DFT results

When the reaction Si-H* + PH3 → Si-PH2* + H2 on dimerized Si(100)-(2×1) surface saturated with one H atom per dimer atom (A = 1.18 nm², P = 10 Pa) is calculated with transition-state theory on rev-vdW-DF2//r2SCAN+rVV10 (remark: this method missed its lab check on sticking probabilities; with estimated vibrations), the log10(net TOF / s⁻¹) at 150 °C, without competing reactions is -20.6, the log10(net TOF / s⁻¹) at 250 °C, without competing reactions is -16.4, the log10(net TOF / s⁻¹) at 350 °C, without competing reactions is -13.5 and the log10(net TOF / s⁻¹) at 450 °C, without competing reactions is -11.4.

When strontium copper arsenide (SrCu4As2) (No. 166) (r2SCAN-relaxed structure) is calculated with r2SCAN + Boltzmann transport with a constant mean free path (remark: not checked against measurements), the transverse ordinary magnetoresistance Δρ/ρ0 (three-axis mean, B × mean free path = 100 T·nm) is 0.94 %, the transverse ordinary magnetoresistance Δρ/ρ0 (three-axis mean, B × mean free path = 1000 T·nm) is 39 %, the orbital Δρ/ρ (B ∥ I, three-axis average, Bℓ = 100 T nm) is 0.50 % and the orbital Δρ/ρ (B ∥ I, three-axis average, Bℓ = 1000 T nm) is 20 %.

When a free-standing (-111) film of 5 cation layers cut from monoclinic (P21/c) HfO2 (in-plane lattice relaxed, with areas as cut, bare) is calculated with one-shot HSE06 on r2SCAN+rVV10 orbitals and geometries (remark: this method missed its lab check; the k-mesh can miss a band edge), the ionisation energy from the bulk band edge (mean of both faces) is 8.02 eV.

When the point defect Sb_Hf in hafnium zirconium oxide (HfZrO4) (No. 7) (polar o-phase, (001) planes stacked Hf/Zr/Hf/Zr, q = -1) is calculated with r2SCAN meta-GGA (remark: such values missed their lab check), the ΔEB(O 1s) w.r.t. perfect bulk (initial-state approx., 1 atom, 3.2 Å from defect center) is -0.11 eV, the ΔEB(O 1s) w.r.t. perfect bulk (initial-state approx., 1 atom, 3.4 Å from defect center) is -0.12 eV and the ΔEB(O 1s) w.r.t. perfect bulk (initial-state approx., 1 atom, 4.7 Å from defect center) is -0.23 eV.

When the reaction HfCp2Cl2 → C10H9Cl2Hf* + H* (by C-H scission; HfCp2Cl2 = dichlorobis(cyclopentadienyl)hafnium) on bare Cu(111) (0.88 nm² cell, gas at 10 Pa) is calculated with transition-state theory on rev-vdW-DF2//r2SCAN+rVV10 (remark: this method missed its lab check on sticking probabilities; assumes that the H is carried off), the log10(net TOF / s⁻¹) at 150 °C, without competing reactions is -7.9, the log10(net TOF / s⁻¹) at 250 °C, without competing reactions is -6.7, the log10(net TOF / s⁻¹) at 350 °C, without competing reactions is -5.8 and the log10(net TOF / s⁻¹) at 450 °C, without competing reactions is -5.1.

We ran r2SCAN+rVV10 on pentakis(dimethylamido)tantalum adsorbed on a full inhibitor layer of aniline (bound by aniline → C6H6N* + ½ H2; 1.9 per nm²), less one molecule per cell, on clean Ru(0001) (in-plane cell area 1.57 nm²) and found that its minimum interatomic distance between H of the adsorbed molecule and Ru of the substrate surface is 2.16 Å, its elevation of the precursor's Ta above the highest non-hydrogen atom of the undisturbed layer is 2.7 Å and its q_Bader of the adsorbed molecule is 0.00 e.

We ran HSE06 hybrid DFT on KNi2In9 intermetallic (No. 191) (r2SCAN-relaxed structure) and found that its resistivity–mean free path product for transport along a, constant-λ approximation is 26.9 ×10⁻¹⁶ Ω m², its resistivity–mean free path product for transport along c, constant-λ approximation is 16.8 ×10⁻¹⁶ Ω m² and its ρλ product (constant mean free path, from the direction-averaged conductivity) is 22.4 ×10⁻¹⁶ Ω m².

When the gas-phase protolysis WH2Cp2 + HCOOH → WH(HCOO)Cp2 + H2 is calculated with PBE0-D3(BJ)//ωB97X-D3(BJ) (remark: the same calculation in ωB97M-V missed its lab check on transition metals' reaction enthalpies), the heat of reaction ΔH at 298 K is -13.4 kJ/mol.

We ran rev-vdW-DF2 on the reaction W(Cp)* + H* → W* + CpH* on W(110) (remark: this method missed its lab check; the saddle is only one stage's, and another may be higher; DFT didn't follow the whole path) and found that its ΔE‡ from the separately adsorbed reactants is 1.51 eV.

We ran LAK on r2SCAN geometries on an O atom (bonded to 1 In, 1 Ga and 2 Zn; 2.92 Å from the defect) at an O vacancy holding one H (charge -1; as H on metal; the missing O was bonded to 3 In and 1 Zn; nearest metals In at 1.7 Å, Zn at 2.0 Å, In at 2.5 Å, In at 2.7 Å and In at 2.8 Å) in underdense amorphous InGaZnO4 of density 5.53 g/cm³ (remark: such values missed their lab check; a learned potential made the glass; it may ionize in a larger cell; metals trap two of the electrons, and in HSE06 such forms are almost never as stable as charge +1) and found that its ¹⁷O C_Q is -3.16 MHz.

We ran r2SCAN-D4//ωB97X-D3(BJ) on the gas-phase dissociative ionization e⁻ + Ru(C6H6)(cod) → Ru(C6H6) + cod⁺ + 2 e⁻ (cod: 1,5-cyclooctadiene) (remark: not checked against measurements; the double hybrid and the other functionals disagree) and found that its reaction threshold energy from thermochemistry at 0 K is 12.08 eV.

We ran ωB97M-V//ωB97X-D3(BJ) on the gas-phase reaction C6H5NH2 + SiH(OSiH3)3 → H2 + Si(OSiH3)3(NHC6H5) (second reactant: a molecular model of a hydride; surface modeled: silica) (remark: not checked against measurements) and found that its heat of reaction ΔH at 298 K is -72.7 kJ/mol, its Gibbs free energy change for the reaction at 100 °C and 1 bar is -49.5 kJ/mol, its Gibbs free energy change for the reaction at 200 °C and 1 bar is -42.9 kJ/mol, its Gibbs free energy change for the reaction at 300 °C and 1 bar is -36.6 kJ/mol and its Gibbs free energy change for the reaction at 400 °C and 1 bar is -30.4 kJ/mol.

When a (001) twinning interface in monoclinic ZrO2 is calculated with DFT (PBEsol) (remark: from thin grains and few k-points, so it can be tenths of an eV off; may depend on the cell's size), the EHO − E_VBM(bulk) is -0.10 eV and the lowest empty level referenced to the bulk CBM is 0.22 eV.

We ran optB88-vdW//rev-vdW-DF2 on the conversion of Ti(CH3CH(CH2)CH3)Cl3* to TiCl3* plus CH3CH(CH2)CH3* on the Al3Ti(110) slab terminated by aluminum (remark: the same calculation in rev-vdW-DF2 missed its lab check) and found that its reaction barrier measured from the adsorbed reactant is 0.59 eV.

We ran r2SCAN+rVV10 + harmonic transition-state theory on rescaled r2SCAN geometries and vibrations on C_i diffusion in titanium nitride (Ti2N) (No. 136) (in its stable configuration C displaces N and occupies its site, along [001], where diffusion is fastest) (remark: not checked against measurements; the lowest interstitial has a host atom off its site, which may take a high barrier to reach; in the undisturbed crystal it would dissolve less, bind to vacancies much more strongly and perhaps move faster; reaching this path from the most stable site may cost more) and found that its log10 diffusivity (m²/s, T = 100 °C) is -18.4, its log10 diffusivity (m²/s, T = 400 °C) is -13.4, its log10 diffusivity (m²/s, T = 800 °C) is -11.1, its Arrhenius activation energy Ea of diffusion at 400 °C is 0.82 eV and its log10 of the diffusion pre-exponential factor D0 (m²/s) at 400 °C is -7.3.

We ran DFT-LDA on h-BN-like Al0.67Sc0.33N with 12.5% Gd substitution on the cation sublattice, layers constrained to be planar (σ = 0, single SQS configuration, Al26Sc16Gd6N48) (remark: not checked against measurements) and found that its lattice parameter a is 3.492 Å and its c lattice parameter is 4.390 Å.

When a freestanding anatase (I41/amd) TiO2 (001) slab with 6 cation layers ((2×2) cell, 3 H2O(ads)/57 Å² on each side) is calculated with r2SCAN+rVV10 (remark: not checked against measurements), the effective co-ordination number of cation layer 1, counting inwards from each face and averaging the two is 5.2, the effective co-ordination number of cation layer 2, counting inwards from each face and averaging the two is 5.9 and the effective co-ordination number of cation layer 3, counting inwards from each face and averaging the two is 6.0.

When P on N's site in beta-Si3N4 (P63/m) (charge -1, spin 1/2, on the N site with 3 Si at a mean 1.74 Å, about C1 symmetry, nucleus: Si with 3 N at 1.75 to 1.76 Å, 1 P at 2.18 Å and 1 Si at 2.45 Å, with the most spin) is calculated with r2SCAN on HSE06 geometries (remark: this charge is never the stable one), the ∫(ρ↑ − ρ↓) dV over the atom's Voronoi cell is 0.324 electrons.

We ran transition-state theory on rev-vdW-DF2//r2SCAN+rVV10 on a full inhibitor layer of N,N-dimethylaniline (bound by PhNMe2 → PhNMe2*) on amorphous Al2O3 surface with an OH density of 7.2 nm⁻² (lateral cell area 1.11 nm², 0.9 molecules per square nanometre) (remark: r2SCAN+rVV10 missed its lab check on layers' densities and losses; another form might fill its gaps; one patch of a glass that a learned potential made; the slab has a lower form; this layer may not form) and found that its log10(k_des/s⁻¹) for molecular desorption at 150 °C is 6.0, its log10(k_des/s⁻¹) for molecular desorption at 250 °C is 8.6, its log10(k_des/s⁻¹) for molecular desorption at 350 °C is 10.3 and its log10(k_des/s⁻¹) for molecular desorption at 450 °C is 11.5.

When perovskite-phase CaTiO3 ((001) layer biaxially strained by -1%, P21/m space group, pseudocubic a axis no longer than b) is calculated with DFT-LDA (remark: not checked against measurements), the lattice parameter a is 3.729 Å, the lattice constant b is 3.729 Å, the unit cell parameter c is 3.798 Å, the Vf.u. is 52.81 Å^3, the average bond angle at the anions bridging octahedra is 152.6 deg and the maximum lattice angle deviation from 90° is 1.2 deg.

We ran DFT (PBEsol) on solute Pd at a Σ = 3 (110) twist boundary in BCC Mo (1 solute atom per 0.84 nm²) (remark: only its sign in r2SCAN was checked against measurements) and found that its Δ(2γ_int) per solute atom in the Rice-Wang model, solute at its most stable site on either fracture surface (negative = embrittling) is -0.67 eV.

We ran HSE06 (partly with r2SCAN force constants) + T-matrix and Boltzmann transport on Cr on Ga's site in zinc-blende GaAs (F-43m) (charge -1, 4 unpaired electrons, no free-carrier scattering, 1e20 defects/cm³) (remark: the same calculation in r2SCAN missed its lab check on dopants that give free carriers; leaves out scattering by the defect's spin or reorientation; rough, as its electronic state depends on the k-points) and found that its average phonon-defect relaxation rate 1/τ at 0.5 THz, mass mismatch only is 0.00067 ns⁻¹, its average phonon-defect relaxation rate 1/τ at 1 THz, mass mismatch only is 0.013 ns⁻¹, its average phonon-defect relaxation rate 1/τ at 1.5 THz, mass mismatch only is 0.091 ns⁻¹, its average phonon-defect relaxation rate 1/τ at 2 THz, mass mismatch only is 0.66 ns⁻¹, its average phonon-defect relaxation rate 1/τ at 3 THz, mass mismatch only is 3.6 ns⁻¹ and its average phonon-defect relaxation rate 1/τ at 4 THz, mass mismatch only is 0.54 ns⁻¹.

When the gas-phase dissociative ionization e⁻ + Hf(MeCp) → Hf⁺ + MeCp + 2 e⁻ is calculated with CCSD(T)//ωB97X-D3(BJ) (remark: not checked against measurements; spin-contaminated; an atom's spin-orbit lowering may be too small), the reaction threshold energy from thermochemistry at 0 K is 10.77 eV.

We ran PBEsol (partly with r2SCAN force constants) + T-matrix and Boltzmann transport on the point defect W_B in c-BP (charge state +1, 2 unpaired electrons, free-carrier scattering neglected, defect concentration 1 × 10²⁰ cm⁻³) (remark: the same calculation in r2SCAN missed its lab check on dopants that give free carriers; leaves out scattering by the defect's spin or reorientation; from a small supercell, whose images affect the defect strongly) and found that its lattice contribution to thermal conductivity at 300 K including boundary scattering with Lb = 20 nm is 24.1 W/mK, its lattice contribution to thermal conductivity at 300 K including boundary scattering with Lb = 100 nm is 48.9 W/mK and its lattice contribution to thermal conductivity at 300 K including boundary scattering with Lb = 1000 nm is 72.7 W/mK.

We ran B2GP-PLYP-D3(BJ)//ωB97X-D3(BJ) on the gas-phase dissociation HfCp(NMe2) → HfCp + NMe2 (remark: not checked against measurements; spin-contaminated) and found that its D_0 is 3.97 eV.

We ran r2SCAN meta-GGA on an H atom (neighbours In at 1.79 Å (which has 4 O), In at 2.39 Å (5 O); nearest O at 2.62 and 2.63 Å) at an O vacancy holding one H (charge +1; as H on metal; the missing O was bonded to 4 In; nearest metals In at 2.0 Å, In at 2.3 Å, In at 2.6 Å, In at 2.6 Å and In at 3.5 Å) in In-Ga-Zn oxide (amorphous, 4:1:1 metal atomic ratio) (remark: such values missed their lab check, which had only other elements; a learned potential made the glass) and found that its nuclear quadrupole coupling constant C_Q of ²H is 0.054 MHz and its asymmetry parameter of the nuclear quadrupole interaction is 0.09.

We ran PBEsol (partly with r2SCAN force constants) + T-matrix and Boltzmann transport on the point defect Si_Ga in gallium nitride (GaN) (q = +1, defect density 1×10²⁰ cm⁻³, without phonon-carrier scattering, orientational average) (remark: the same calculation in r2SCAN missed its lab check on dopants that give free carriers; the defect's scattering is probably a little low) and found that its lattice thermal conductivity (LTC) at T = 200 K is 249 W/mK, its lattice thermal conductivity (LTC) at T = 400 K is 113 W/mK and its lattice thermal conductivity (LTC) at T = 600 K is 74.6 W/mK.

When the reaction Ir(acac)3(g) + AlH3(N(CH3)3)(g) → IrAl(s) + 6 C2H4(g) + 3 HCHO(g) + HCN(g) + 2 CO(g) + H2O(g) (acac: acetylacetonate) is calculated with ωB97M(2) with measured sublimation enthalpies and rev-vdW-DF2's formation energy of the solid (remark: the same calculation in ωB97M-V missed its lab check), the enthalpy of reaction at 298 K is 6.95 eV.

We ran HSE06 on r2SCAN geometries on an O atom (bonded to 3 In; 3.48 Å from the defect) at an O vacancy holding one H (charge -1; as H on metal; the missing O was bonded to 4 In; nearest metals In at 2.2 Å, In at 2.2 Å, In at 2.2 Å, In at 2.3 Å and In at 3.6 Å) in In-Ga-Zn oxide (amorphous, 10:1:1 metal atomic ratio) (remark: such values missed their lab check; a learned potential made the glass; it may ionize in a larger cell; metals trap two of the electrons, and in HSE06 such forms are almost never as stable as charge +1) and found that its ¹⁷O C_Q is 5.91 MHz.

When gaseous Li(acnac) (acnac: 4-methylamino-3-penten-2-onato) is calculated with PBE0-D3(BJ), the Li-L bond length (L bound through N) is 1.873 Å, the Li-L bond length (L bound through O) is 1.746 Å, the IAO partial charge of the central Li atom is 0.86 e and the Bader charge of the central Li atom is 0.90 e.

When MoF6 on clean Ge(100)-p(2×2) with buckled dimers (molecular adsorption, coverage 0.78 nm⁻²) is calculated with RPBE-D3//r2SCAN+rVV10 (remark: the same calculation in r2SCAN+rVV10 missed its lab check; partly dissociated, with a bond stretched by over 18%; the gap nearly closes, so it's sensitive to the cell and method), the E_ads (negative for stable adsorption) is -1.30 eV.

We ran transition-state theory on rev-vdW-DF2//r2SCAN+rVV10 on H2 adsorbed on TiN(111) surface with 1 ML of NH at the lattice positions of the next N layer (A = 0.93 nm², P = 10 Pa) (remark: not checked against measurements) and found that its log₁₀ of the equilibrium fractional surface coverage of the undissociated molecule at 250 °C, reactions excluded is -7.8.